Simulation summary

Sc(TeO3)F [Pnna], interstitial H by r2SCAN with HSE06 band edges -> emission width at 300 K (hole capture at charge 0) 0.78 eV
Mg2HgZnSe4 [I-42m], Li on Mg's site by DFT-HSE06 -> transition level above valence band (+1/-1) 0.46 eV, transition level below conduction band (+1/-1) 1.67 eV
Ba2Sc2O5 (barium scandium oxide) [No. 15], (10-1) slab, ScO-terminated, with O beneath, from the bulk band edges by DFT-r2SCAN -> electron affinity 1.6 eV
Sr2SnO4 [P42/ncm], (110) surface, ending in O over Sr, from the bulk band edges by DFT-HSE06 -> electron affinity 1.1 eV
α-Po(210) slab, Po-terminated, with Po beneath by r2SCAN+rVV10 -> tensile surface stress averaged over directions 0.5 N/m
intermetallic Cu17In2 [No. 166], Cu_In + In_Cu antisite pair, charge: 0 by DFT-r2SCAN -> energy to exchange two nearby atoms 0.97 eV
InP0.622Sb0.378 [F-43m], random alloy by DFT-HSE06 -> calculated band gap with spin-orbit coupling 0.58 eV, calculated gap bowing 1.32 eV, bowing with spin-orbit coupling 1.41 eV
Ba3In2P4 (barium indium phosphide) [No. 15], (001) slab, terminated by half a plane of Ba, with In beneath by r2SCAN+rVV10 -> mean surface energy 0.67 J/m², filled surface states above valence top 0.29 eV, mean tensile surface stress averaged over directions 0.1 N/m
Sr2MgH6 [P-3m1], (10-10) surface, ending in H over Sr by DFT-r2SCAN -> outer atoms move out from slab middle (H) 0.03 Å
CuAlTeSe [No. 9], magnesium-on-copper substitution (Mg_Cu), in the growth that favours it most by r2SCAN with HSE06 band edges (remark: further charges may be stable) -> formation energy with Fermi level in mid gap 1.09 eV
AsSF [No. 11], fluorine antisite on the sulfur site (F_S), in the growth that favours it most by r2SCAN+rVV10 with HSE06 band edges -> formation energy with Fermi level in mid gap 1.20 eV
Cu4P3Se4(101) slab [No. 2], CuSe-terminated, with P beneath by DFT-r2SCAN -> surface energy 0.4 J/m2